First-principles data

PBEsol ΔSCF on r²SCAN+rVV10 geometries run on bare (0001)-oriented cobalt surface, surface Co atom (bonded to 9 Co, and to Cl of the adsorbate; 0.1 Å above the adsorbate-free surface's top heavy atom; one of 4 alike) beside reacted WOCl4 (split into Cl3OW (on Co) and Cl (on Co)), adsorbed at an areal density of 1.19/nm² (remark: its lab check passed, but had no case like this; other products may be lower; about the mean of a spin-split line) finished: ΔE_B(Co 2p3/2) relative to the substrate line = -0.20 eV